First-principles data

P_Se-substituted γ-InSe (R3m) at an P fraction of 6.25% on the Se site, 1.1×10²¹ cm⁻³, bulk layered crystal, periodic neutral dopants, site beside 3 In (lower half of its layer, along z), undoped r2SCAN+rVV10 lattice, site symmetry 3m, no SOC by TASK on r²SCAN+rVV10 geometries (remark: the same calculation in HSE06 missed its lab check; another form is close in energy, and other methods may prefer it; the mass is rough, as the band is strongly mixed) -> optical effective mass of the valence-band holes 0.684 m_0, unscreened plasma energy ħω_p 1.46 eV
reaction SiN(CH3)2* → N(CH3)2* + Si* on Sc/Si-terminated ScSi(010) (axes c < a < b) by RPBE//rev-vdW-DF2 (remark: not checked against measurements) -> ΔE_rxn (species adsorbed separately) -0.63 eV
a-InGaO (In:Ga = 1:5), H atom (neighbours Ga at 1.61 Å (which has 3 O), In at 2.33 Å (4 O); nearest O at 2.37 and 2.56 Å) at an O vacancy with one H 2.8 Å away (charge 0; as H on metal; the missing O was bonded to 1 In and 2 Ga; the metals nearest to the vacant site are Ga at 2.1 Å, In at 2.2 Å, Ga at 2.6 Å, In at 2.8 Å and Ga at 3.2 Å) by HSE06 on r²SCAN geometries (remark: not checked against measurements; a learned potential made the glass; this form is never the stable one in HSE06) -> A_iso(¹H) 23.2 MHz, principal value of A(¹H) with the smallest magnitude 20.2 MHz, intermediate-magnitude principal value of the ¹H hyperfine tensor 21.5 MHz, ¹H HFCC (largest-magnitude principal component) 27.8 MHz
gaseous SrF2, name: strontium difluoride by binary-encounter-Bethe (BEB) theory on G0W0 levels//ωB97X-D3(BJ) (remark: not checked against measurements) -> total electron-impact ionization cross section at 100 eV 6.05 Å², total electron-impact ionization cross section at 200 eV 5.20 Å², total electron-impact ionization cross section at 500 eV 3.29 Å², total electron-impact ionization cross section at 1000 eV 2.05 Å²
gaseous V(O)Et3, name: triethyloxovanadium by ωB97M-V//ωB97X-D3(BJ) -> energy change of the cation on relaxation from the neutral geometry (with rearrangement) -3.31 eV, energy of the relaxed anion relative to the anion at the neutral geometry -0.58 eV
InGaZnO4 [P2/m], Al on Ga's site next to interstitial O, with its cations ordered, net spin 1 μB at charge -1 and 0 μB at charge -2, in a metastable form at charge -2 by r²SCAN + one-dimensional multiphonon theory with HSE06 coupling (remark: one charge is never the lowest (negative U); the pair isn't bound at some charges; one vibration describes it poorly; such values missed their lab check badly, and real capture can be far faster) -> direct multiphonon-emission cross section for conduction-band electron capture at room temperature, q = -1 2.5e-21 cm²
monoclinic ZrO2 [P21/c], Mo on Zr's site, in its lowest form at each charge by r²SCAN (remark: not checked against measurements) -> relaxation volume of the defect with charge 0 -3.4 Å³
AlH(CH3) adsorbed on Al-terminated θ-CuAl2(001) precovered with 1.1 iPr-amd per nm², 1.83 nm² cell, iPr-amd: N,N'-diisopropylacetamidinate by rev-vdW-DF2 (remark: this method missed its lab check on clean surfaces) -> formation energy with respect to solid Al and gas-phase CH4 0.05 eV
isolated slab with 6 metal-atom layers built from bulk P21/c ZrO2 in the (-111) orientation, clean surfaces, 1 substitutional Hf for Zr in a 44 Å² lateral cell, dopants in the outermost cation layer by LDA on r²SCAN+rVV10 geometries (remark: the same calculation in r2SCAN+rVV10 missed its lab check) -> segregation energy from the film's middle (negative if favorable) 0.060 eV per Hf
In-Ga-Zn oxide (amorphous, 1:1:2 metal atomic ratio), O atom (bonded to 1 Ga and 3 Zn; 3.42 Å from the defect) at interstitial H (charge +1; as a hydroxyl; nearest metals Zn at 2.4 Å, Zn at 2.6 Å, Ga at 2.6 Å, In at 2.8 Å and Ga at 2.8 Å) by r²SCAN (remark: not checked against measurements; a learned potential made the glass; without the cell's charged background, about 0.2 eV higher per unit of positive charge; with the core hole its sign may differ) -> initial-state contribution to the O 1s binding energy shift from the average over O atoms in the defect-free film 0.76 eV, defect-induced initial-state shift in the O 1s binding energy of the same atom 0.06 eV
a-InZnO (In:Zn = 1:5), O atom (bonded to 2 In and 2 Zn; 3.80 Å from the defect) at interstitial H (charge +1; as a hydroxyl; nearest metals In at 2.5 Å, Zn at 2.5 Å, Zn at 2.6 Å, Zn at 2.8 Å and Zn at 2.8 Å) by r²SCAN (remark: such values missed their lab check; a learned potential made the glass; includes a lasting rearrangement of the glass) -> electric quadrupole coupling constant C_Q of the O-17 nucleus 2.70 MHz, EFG tensor asymmetry 0.30
wurtzite AlN [P63mc], Ca on Al's site next to Si on Al's site, charge +1, spin 1/2, about C1 symmetry, nucleus: N with 4 Al at 1.86 to 1.91 Å, 2.79 Å from the atom with the most spin by PBEsol on HSE06 geometries -> ¹⁴N Fermi contact hyperfine constant 1.92 MHz, axial part b of the ¹⁴N hyperfine interaction (A∥ = a_iso + 2b) 4.07 MHz, ¹⁴N nuclear quadrupole coupling constant -0.14 MHz, Voronoi atomic spin population ρ 0.076 electrons